First-principles data

[r2SCAN] added oxygen atom in amorphous Ru50Zr50, in one cell, at the most stable site, with nearby atoms Zr 2.18, Zr 2.18, Zr 2.22, Ru 2.23, Zr 2.33, Zr 2.60 Å away (remark: a learned potential made the glass): O Bader charge = -1.41 e, approx. partial volume V_O = 1.5 Å^3, greatest distance moved by a host atom (one of the ruthenium atoms) = 0.33 angstrom
[r2SCAN] vanadium disilicide (P6222, no. 180), bound O–vacancy pair, with the vacancy on the Si site,, O with 1 Si and 2 V neighbors: Bader charge on O = -1.44 e, volume of the O atom's Bader basin = 10.2 Å^3
[r²SCAN on r²SCAN+rVV10 geometries] hydroxylated α-Al2O3(0001), with 5.1 terminal OH and 5.1 bridging OH per nm², surface O atom (bonded to 2 H and Al; donating an H bond to O; 0.3 Å below the adsorbate-free surface's top heavy atom) beside intact adsorbed acetic acid, coverage 0.73 per nm² (remark: a bond of the surface opens): atoms-in-molecules (AIM) charge on O in the ground state = -1.36 e, net Bader charge of the core-ionized oxygen atom, core-hole charge included = -0.86 e
[r2SCAN] hexagonal La2O3 (P-3m1), Hf on La's site next to Zr on La's site, charge +2, on the O site with 4 La at 2.37 to 2.45 Å: O Bader charge (one atom, 1.3 Å from the defect center) = -1.35 e, O Bader charge (one atom, 1.8 Å from the defect center) = -1.38 e, average Bader charge of 2 O atoms 2.6 Å from the defect center = -1.37 e, average Bader charge of 2 La atoms 2.8 Å from the defect center = 2.11 e, average Bader charge of 2 O atoms 3.1 Å from the defect center = -1.35 e, O Bader charge (one atom, 3.5 Å from the defect center) = -1.40 e
[r²SCAN on r²SCAN+rVV10 geometries] aminated m-HfO2(001) with 3.8 bridging NH2/nm² and 3.8 bridging OH/nm², surface O atom (bonded to 2 Hf, and to Hf of the adsorbate; accepting an H bond from O; 0.4 Å below the adsorbate-free surface's top heavy atom) beside intact adsorbed HfCl4, coverage 0.95 × 10¹⁴ cm⁻² (remark: the surface is metastable, as it has a lower form): atoms-in-molecules (AIM) charge on O in the ground state = -1.30 e, net Bader charge of the core-ionized oxygen atom, core-hole charge included = -0.80 e
[r²SCAN on r²SCAN+rVV10 geometries] clean Mo(110), O atom (in C14H20HfO; bonded to C and Hf) of reacted Hf(MeCp)2Me(OMe) (rearranged), coverage 0.65 × 10¹⁴ cm⁻² (remark: other products may be lower): atoms-in-molecules (AIM) charge on O in the ground state = -1.20 e, net Bader charge of the core-ionized oxygen atom, core-hole charge included = -0.71 e, increase in the adsorbate's Bader electron population with the core hole (an overestimate of the charge transfer) = 0.78
[r2SCAN] rhombohedral LaAlO3 (R-3c), Cu on Al's site, charge -2, atom: O with 1 Al at 1.80 Å, 1 Cu at 2.08 Å and 4 La at 2.40 to 2.88 Å, 2.1 Å from the defect: QTAIM atomic charge of O in the ground state = -1.47 e, O Bader charge variation ΔQ with respect to the perfect lattice = 0.09 e
[r²SCAN on r²SCAN+rVV10 geometries] hydroxylated wurtzite ZnO(0001) surface with 5.6 OH per nm² in bridge sites, surface O atom (bonded to 2 Zn, and to Sn of the adsorbate; 0.2 Å above the adsorbate-free surface's top heavy atom) beside the adsorbed product of the step O-H* + Sn(iPr)(NMe2)3 → O-Sn(iPr)(NMe2)2* + HNMe2, coverage 0.92 × 10¹⁴ cm⁻² (remark: the slab has an unscreened polarization field; the product may have lower forms): atoms-in-molecules (AIM) charge on O in the ground state = -1.28 e, net Bader charge of the core-ionized oxygen atom, core-hole charge included = -0.80 e
[r2SCAN] ordered Hf0.5Zr0.5O2 (Pc, no. 7), complex formed by a scandium-on-hafnium substitution and the hydrogen interstitial, polar orthorhombic phase, Hf and Zr in alternate (001) planes, charge 0, atom: O with 1 H at 0.97 Å, 1 Sc at 2.17 Å, 1 Hf at 2.24 Å and 1 Zr at 2.31 Å, 1.0 Å from the defect: QTAIM atomic charge of O in the ground state = -1.35 e, O Bader charge variation ΔQ with respect to the perfect lattice = -0.03 e
[r²SCAN on r²SCAN+rVV10 geometries] bare (100) face of TiN, O atom (in C4H10O3P; bonded to H and P) of reacted BuPO3H2 (split into C4H10O3P (on Ti) and H (on Ti)), coverage 0.56 × 10¹⁴ cm⁻² (remark: other products may be lower): atoms-in-molecules (AIM) charge on O in the ground state = -1.46 e
[r²SCAN on r²SCAN+rVV10 geometries] low-cristobalite SiO2 (101) facet terminated by single silanols at 4.9/nm², O atom (in C7H17HfN2O2; bonded to C and Hf; one of 2 alike) of the adsorbed product of the step O-Hf(NEtMe)3* + HCOOH → O-Hf(NEtMe)2(O2CH)* + HNEtMe (earlier: Hf(NEtMe)4 binds at O-H and loses NEtMe as HNEtMe), coverage 0.61 × 10¹⁴ cm⁻² (remark: the product may have lower forms): atoms-in-molecules (AIM) charge on O in the ground state = -1.24 e
[r²SCAN on r²SCAN+rVV10 geometries] hydroxylated anatase TiO2(001), with 4.7 terminal OH per nm², surface O atom (bonded to Ti, and to Ti of the adsorbate; 0.5 Å below the adsorbate-free surface's top heavy atom) beside the adsorbed product of the step O-H* + TiBr4 → O-TiBr3* + HBr, coverage 0.78 per nm² (remark: the real surface's full reconstruction is left out; the product may have lower forms): atoms-in-molecules (AIM) charge on O in the ground state = -1.08 e, net Bader charge of the core-ionized oxygen atom, core-hole charge included = -0.71 e
[r2SCAN] monoclinic ZrO2 (P21/c), Ca on Zr's site next to F on O's site, charge -1, on the O site with 3 Zr at 2.05 to 2.16 Å: O Bader charge (one atom, 2.2 Å from the defect center) = -1.35 e, average Bader charge of 2 O atoms 2.4 Å from the defect center = -1.29 e, O Bader charge (one atom, 2.7 Å from the defect center) = -1.36 e, Zr Bader charge (one atom, 2.8 Å from the defect center) = 2.66 e, O Bader charge (one atom, 2.9 Å from the defect center) = -1.35 e, Zr Bader charge (one atom, 3.1 Å from the defect center) = 2.66 e
[r2SCAN] Pt (Fm-3m), interstitial O at the coherent twin boundary on (111): oxygen Bader net charge at the most energetically favourable site within the fault = -0.82 e, nearest-neighbour distance of O at the lowest-energy site in the fault = 2.001 angstrom, Bader charge of O far from the fault = -0.82 e, O nearest-neighbour distance far from the fault plane = 1.995 angstrom, relaxation volume Ω_rel in the bulk-like region distant from the fault = 12.3 Å^3